Calculated properties

Pt₂SbY₅ in I4/mcm, no. 140
functional: r²SCAN
colour CIELAB (L*): 72
colour CIELAB (a*): 7
colour CIELAB (b*): 10
colour CIELAB (C*): 12

BiHfO₆Zr in Cmm2, no. 35
functional: r²SCAN
volume: 13.5 Å³/atom

HK₂PZn in P2₁/m, no. 11
functional: r²SCAN
electrons per atom (filled shells, H 1s): 1.6
band centre from the valence band top (filled shells, H 1s): -3.40 eV

Sc2Mg2PtCuZn2 in P-4m2
functional: r²SCAN
colour CIELAB (L*): 73
colour CIELAB (a*): 8
colour CIELAB (b*): 10
colour CIELAB (C*): 13

K₂O₄PdRb₂ in C2/m, no. 12
functional: r2SCAN shifted to the HSE06 gap
refractive index at 589 nm (at 31° from a): 1.48
refractive index at 589 nm (at 42° from b): 2.58
refractive index at 589 nm (at 49° from b): 3.33

SnF4 in I41/a
functional: r²SCAN
electrons per atom (filled shells, Sn 5s): 0.6
band centre from the valence band top (filled shells, Sn 5s): -5.78 eV
electrons per atom (filled shells, Sn 5p): 0.7
band centre from the valence band top (filled shells, Sn 5p): -3.45 eV
electrons per atom (filled shells, F 2p): 5.6
band centre from the valence band top (filled shells, F 2p): -1.66 eV

BiO₂ (bismuth dioxide) in R3m, no. 160
functional: r²SCAN
states at Fermi level with spin-orbit coupling: 0.14 per eV per atom

Ca2Au6Al3 in R-3c
functional: r²SCAN
mean Bader basin volume (Ca): 13.9 Å³
mean Bader basin volume (Au): 27.4 Å³
mean Bader basin volume (Al): 8.0 Å³

CGaMn₆ in R3̄, no. 148
functional: r²SCAN
formation energy: -0.07 eV/atom

O₁₂P₄Ti in C2/c, no. 15
functional: r²SCAN
electron mass (along c): 5.7 m_e

AmCl₆CuRb₂ in C2/m, no. 12
functional: r2SCAN+rVV10
sizes of spin moments (with spin-orbit coupling, Cu): 0.13 μB
sizes of spin moments (with spin-orbit coupling, Am): 5.71 μB

Al₈Cu₄Pr in I4/mmm, no. 139
functional: r²SCAN
elastic constant (C11): 206 GPa
elastic constant (C12): 67.0 GPa
elastic constant (C13): 61.5 GPa
elastic constant (C33): 202 GPa
elastic constant (C44): 69.7 GPa
elastic constant (C66): 79.0 GPa

Br₂CY₂ in P3̄m1, no. 164
functional: r2SCAN+rVV10 shifted to the HSE06 gap
refractive index at long wavelengths: 2.58
electronic permittivity: 6.66
refractive index at 589 nm: 2.55
birefringence at long wavelengths: 0.273
birefringence at 589 nm: 0.074
onset of direct absorption at 1 per μm: 1.65 eV

IrNb₆W in Amm2, no. 38
functional: r²SCAN
interband ε2 (0.5 eV): 108
interband ε2 (0.75 eV): 83
interband ε2 (1 eV): 70
interband ε2 (1.25 eV): 52
interband ε2 (1.5 eV): 40
interband ε2 (2 eV): 28

Ga₃HfPt₄Sr₂ in P4̄m2, no. 115
functional: r²SCAN
resistivity times mean free path along worst axis: 88.4 ×10⁻¹⁶ Ω m²

Zr2ON2 in Cc
functional: r2SCAN shifted to the HSE06 gap
refractive index at long wavelengths: 2.62
electronic permittivity: 6.86
refractive index at 589 nm: 2.77
birefringence at long wavelengths: 0.179
birefringence at 589 nm: 0.218
Abbe number: 13

GdFeO₃ (gadolinium orthoferrite) in Pnma, no. 62, 155Gd Mössbauer spectrum
functional: r²SCAN
isomer shift against a source in SmPd3 (Gd): 0.54 mm/s
quadrupole coupling (Gd): -6.22 mm/s
field gradient Vzz (Gd): -14.1 ×10²¹ V/m²
field gradient's asymmetry (Gd): 0.22

MgFeTeO6 in P312
functional: r2SCAN+U
electron density of states mass: 4.1 m_e
effective density of conduction states at 300 K: 2.1e+20 per cm³
distance to the next conduction band of its spin: 1.35 eV
hole mass: 9.3 m_e
hole density of states mass: 13 m_e
effective density of valence states at 300 K: 1.2e+21 per cm³

Na₅O₆Re in C2/m, no. 12
functional: r2SCAN+SOC
valence spin splitting: 0.00 meV
valence spin splitting coefficient α: 0.00 eV Å
conduction spin splitting: 0.00 meV
conduction spin splitting coefficient α: 0.00 eV Å

BBi₃Ti₅ in P6₃/mcm, no. 193
functional: r²SCAN
resistivity times mean free path along worst axis: 46.0 ×10⁻¹⁶ Ω m²

BaCuAgSb2 in I-4m2
functional: r2SCAN+rVV10
interband ε2 (3 eV): 11
interband ε2 (5 eV): 6.6

HoPd₂Si₂ in I4/mmm, no. 139
functional: r²SCAN
shear modulus: 58.0 GPa
Young's modulus: 153 GPa
Poisson ratio: 0.32
density: 8.58 g/cm³
hydrostatic bulk modulus: 143 GPa
universal anisotropy index: 0.30

rubidium carnallite (RbMgCl₃·6H₂O)
functional: r²SCAN
nearest neighbours (O–H): 0.97 Å
nearest neighbours (Mg–O): 2.05 Å
nearest neighbours (H–Cl): 2.17 Å
nearest neighbours (Rb–Cl): 3.31 Å

CaHPO4·2H2O in Cc
functional: r2SCAN+rVV10
mean electron effective mass: 0.51 m_e